Simulation summary

Q: What does DFT-PBE give for a neutral H_i center in AlB2-type B2Ti (P6/mmm) (24-atom host supercell, Ti-rich regime)?
A: The formation enthalpy is 1.50 eV.

Task: estimate the optB88-vdW result for a sheet of PtS3Se3Sn2 (Cm) (1L nanosheet) (remark: doubtful).
Answer: ionization potential 5.93 eV

Q: What does DFT (r2SCAN) give for the (110) facet of Hf4N5Ti (I4/mmm) (4.5 Å thick)?
A: The DOS near E_F (about ±0.2 eV) is 0.457 states/eV per atom.

Task: estimate the DFT-PBE result for the (110) facet of PbS2Sn (P4/mmm) (14.6 Å thick).
Answer: E_vac − E_CBM 3.52 eV